DFT results

Br2CsIn in R-3m, ε_biax = +2.25% in the (0001) plane | CHGNet 0.3.0 (machine-learned potential) | volume per atom 44.0 Å3/atom
Sc2SiTe in R-3m | DFT-HSE06 | bulk modulus B0 72 GPa
C3Cd2N6Zn in C2/m, ε_biax = -1% in the (010) plane | DFT-r2SCAN | theoretical minimum vertical band gap 2.830 eV
CrCu3As2 in P-4m2 | MS-B86bl | formation energy per atom -0.01 eV/atom
Cu2ZnI3Cl in Cm | DFT (LDA) | hole conductivity effective mass (directional harmonic mean) 0.604 m0 | modulus of rigidity (Hill average) 13.37 GPa | Young's modulus (Voigt–Reuss–Hill average) 35.16 GPa | frequency of the highest optical mode at Γ in the computed cell 253.4 1/cm | mixing enthalpy with respect to P-42m Cu2ZnI4 and P-42m Cu2ZnCl4 21.37 meV/atom | Poisson's ratio (Voigt–Reuss–Hill average) 0.315
S2Se2TeZn5 in I-4m2 | Stillinger-Weber (force field) | volume per atom 22.9 Å3/atom
Ge2STe in R3m, at 4 GPa | DFT (LDA) | volume per atom 20.5 Å3/atom
Al2Mo3Nb3 in R32 | SCAN | density of states within about 0.2 eV of the Fermi energy 0.926 states/eV per atom
titanium ditelluride (TiTe2) in Fd-3m | mBEEF | density of states within about 0.4 eV of the Fermi energy 0.430 states/eV per atom
CSi5 in P3m1, ε_biax = +0.8% in the (0001) plane | DFT-r2SCAN | unit cell dimension a 3.626 Å | c 8.948 Å | crystallographic density Dx 2.484 g/cm3 | average distance from each atom to its closest neighbor 2.137 Å | shortest Si nearest-neighbour distance 1.914 Å | longest Si bond length in the first coordination shell 2.341 Å
TiRu2RhAl2 in Cmmm, -1.2% uniaxial strain along [010] | DFT (LDA) | density of states within about 0.2 eV of the Fermi energy 0.419 states/eV per atom
MoSi6TaZr in P2 | DFT-PBEsol | room-temperature resistivity 31.6 μΩ·cm
Cs2IN3 in P4/mbm | DFT-r2SCAN | crystallographic density Dx 3.936 g/cm3 | average distance from each atom to its closest neighbor 2.346 Å | unit cell dimension a 6.566 Å | c 8.507 Å | average bond length from Cs to its 4 closest atoms 3.288 Å
InGaAs2 in R-3m | vdW-DF-cx (remark: doubtful: it includes the strain energy of another functional's geometry) | formation energy per atom -0.09 eV/atom
Mg4MnSe2Te3 in Imm2 | r2SCAN+rVV10 (remark: not the ground state) | volume per atom 29.9 Å3/atom
Ba2O6SnZr in P4/mmm | DFT-HSE06 | unit cell dimension a 4.168 Å | c 8.272 Å | crystallographic density Dx 6.708 g/cm3 | average distance from each atom to its closest neighbor 2.237 Å